HSE06 hybrid DFT run on La₂Au₄Ga₃Al in C222, Pd_Au (site 2 of 3), on 1 of 12 sublattice sites finished: density of states within about 0.4 eV of the Fermi level = 0.416 states/eV per atom
HISS run on YGeS in I4/mmm, Bi_Ge, on 1 of 10 sublattice sites finished: density of states within about 0.4 eV of the Fermi level = 0.253 states/eV per atom
r2SCAN+SOC run on Sc5Ru4Ga in P4/mmm finished: density of states within about 0.4 eV of the Fermi level = 0.658 states/eV per atom
r2SCAN meta-GGA run on Ti₂GaC MAX phase, Co_Ga, on 1 of 8 sublattice sites finished: density of states within about 0.4 eV of the Fermi level = 0.459 states/eV per atom, spin polarisation near the Fermi level = -1.54 %, net spin moment of the cell = 1.1 μB, largest spin moment on one atom = 1.888 μB
HSE06 hybrid DFT run on FePd₃ in P6₃/mmc, Cu_Fe, on 1 of 6 sublattice sites finished: density of states within about 0.4 eV of the Fermi level = 0.438 states/eV per atom, spin polarisation near the Fermi level = -45.07 %, net spin moment of the cell = 22.02 μB, largest spin moment on one atom = 3.859 μB
HSE06 hybrid DFT run on Mo₂C in P3̄1m, Au_Mo, doped with 5.56% gold (remark: doubtful: the cell isn't fully relaxed) finished: density of states within about 0.4 eV of the Fermi level = 0.436 states/eV per atom
vdW-DF-cx run on Ti2MoCo6Ni3 in R3m finished: density of states within about 0.4 eV of the Fermi level = 0.979 states/eV per atom
optB86b-vdW run on Y₂RuPt₃Ga₄ in P4̄m2 finished: density of states within about 0.4 eV of the Fermi level = 0.518 states/eV per atom
r2SCAN meta-GGA run on Mg₅Pt₃ in P1̄, neutral Va_Mg (site 3 of 3), 32 atoms per supercell finished: density of states within about 0.4 eV of the Fermi level = 0.321 states/eV per atom
DFT-LDA run on Zr5Sn4 in P63/mcm, Pb substituting for Sn (8-fold site), 12.5% Pb finished: density of states within about 0.4 eV of the Fermi level = 0.573 states/eV per atom
r2SCAN meta-GGA run on Y₄CuIn in P2₁/m, Sc_Y (12-fold site), on 1 of 16 sublattice sites finished: density of states within about 0.4 eV of the Fermi level = 0.867 states/eV per atom
DFT (PBEsol) run on TaWS3Se, N substituting for S (site 1 of 3) in a sheet, 1 in 18 finished: density of states within about 0.4 eV of the Fermi level = 0.472 states/eV per atom
N12-SX run on Ta2MoAl8Ni in P3m1 finished: density of states within about 0.4 eV of the Fermi level = 0.194 states/eV per atom
r2SCAN meta-GGA run on NbAgGa2 in P4/mmm finished: density of states within about 0.4 eV of the Fermi level = 0.280 states/eV per atom
r2SCAN meta-GGA run on Fe₃Co in P4/nmm, neutral Va_Co, 32 atoms per supercell finished: density of states within about 0.4 eV of the Fermi level = 0.454 states/eV per atom, spin polarisation near the Fermi level = -42.74 %, net spin moment of the cell = 78.2 μB, largest spin moment on one atom = 2.991 μB
MS-PBEl run on Co2VGe2 in I4/mmm finished: density of states within about 0.4 eV of the Fermi level = 0.739 states/eV per atom, spin polarisation near the Fermi level = 15.85 %, largest spin moment on one atom = 2.046 μB
HSE06 hybrid DFT run on Ta₄RhCo in P4/mcc finished: density of states within about 0.4 eV of the Fermi level = 0.625 states/eV per atom
HSE06 hybrid DFT run on CaZn₄Ge₃ in P4/mmm, neutral Oᵢ, 32 atoms per supercell (remark: doubtful) finished: density of states within about 0.4 eV of the Fermi level = 0.165 states/eV per atom
rev-vdW-DF2 run on La₂SnPbO₂ in P4mm (remark: doubtful) finished: density of states within about 0.4 eV of the Fermi level = 0.274 states/eV per atom
optB88-vdW run on Sc₂AlSi₂ in Immm, neutral Va_Si, 40 atoms per supercell finished: density of states within about 0.4 eV of the Fermi level = 0.494 states/eV per atom
MS-B86bl run on VCr₃ in Cmcm, neutral Va_Cr (next to 4 Cr and 4 V), 32 atoms per supercell finished: density of states within about 0.4 eV of the Fermi level = 0.721 states/eV per atom
r2SCAN meta-GGA run on Cu₃Al in P3m1, Ga_Al (site 1 of 2), doped with 12.5% gallium (remark: doubtful: the k-mesh, or the interpolation on it, may be too coarse) finished: density of states within about 0.4 eV of the Fermi level = 0.281 states/eV per atom
rVV10 run on 1T-HfTe₂, Fe_Hf, on 1 of 9 sublattice sites finished: density of states within about 0.4 eV of the Fermi level = 0.378 states/eV per atom, spin polarisation near the Fermi level = -16.51 %, net spin moment of the cell = 1.371 μB, largest spin moment on one atom = 1.654 μB
DFT-LDA run on Ti4MoAl3 in Cm finished: density of states within about 0.4 eV of the Fermi level = 0.883 states/eV per atom